First-principles data

Within PET-OMAD-S (machine-learned potential), hexagonal Ti2PdAgAl2 (#187) is found to have a lowest ω_opt(Γ) (< 0 if imaginary) of 65.54 1/cm.
Within vdW-DF-cx, tetragonal MnRh2Al3 (#123) is found to have a density of states within about 0.4 eV of the Fermi energy of 0.399 states/eV per atom, a spin polarization near the Fermi level of -14.10 % and a largest on-site spin moment of 2.306 μ_B.
Within PET-OMat-S (machine-learned potential), monoclinic AlInGa2N2As2 (#6) is found to have an aggregate compressional wave velocity V_P of 5.410 km s⁻¹, a polycrystalline transverse sound velocity of 3.029 km s⁻¹ and a θ_D^el of 383.8 K.
Within MACE-MPA-0 (machine-learned potential), Nb3Al2 (P4/mbm) is found to have a lowest ω_opt(Γ) (< 0 if imaginary) of 83.92 1/cm.
Sr3Sc2O5S (P4/mmm) was studied in AM05, where its mean atomic volume equals 16.1 Å³/atom.
trigonal TiTaS3Se (#156) was studied in r2SCAN-L (remark: doubtful: it includes the strain energy of another functional's geometry), where its ΔE_f equals -1.26 eV per atom.
trigonal SnGe5Se5Te (#156) (1 GPa) was studied in LDA+SOC, where its mean atomic volume equals 22.4 Å³/atom.
Within PBEsol, CsLi2RhCl6 (R-3) (at 6 GPa) is found to have a mean atomic volume of 21.6 Å³/atom.
orthorhombic In2Ga2N3As (#25) ((010) biaxial strain, ε = +2.4%) was studied in PET-OMAD-S (machine-learned potential), where its E(ε) − E(0) equals 10.56 meV/atom and its mean biaxial stress (tension positive) equals 4.207 GPa.
monoclinic Sc3In3Ga2N8 (#10) was studied in r2SCAN+D3(BJ), where its ΔE_f equals -0.85 eV per atom.
Within LDA, tetragonal AuGaS2 (#122) is found to have a mean atomic volume of 20.5 Å³/atom.
monoclinic InSb3SSe5 (#8) was studied in evGW@r2SCAN, where its theoretical bandgap energy equals 0.85 eV.